DFT results

r2SCAN gives W4SiB [P4/mcc] a field gradient Vzz (W) of 13.8 ×10²¹ V/m², a field gradient's asymmetry (W) of 0.84, a field gradient Vzz (Si) of 3.15 ×10²¹ V/m², a field gradient's asymmetry (Si) of 0.00, a field gradient Vzz (B) of 1.08 ×10²¹ V/m² and a field gradient's asymmetry (B) of 0.00.
r2SCAN predicts that ScRh2Ge2 [I4/mmm] has a field gradient Vzz (Sc) of -1.16 ×10²¹ V/m², a field gradient's asymmetry (Sc) of 0.00, a quadrupole coupling size (Sc) of 6.14 MHz, a highest NQR line (Sc) of 1.32 MHz, a field gradient Vzz (Rh) of 0.15 ×10²¹ V/m² and a field gradient's asymmetry (Rh) of 0.00.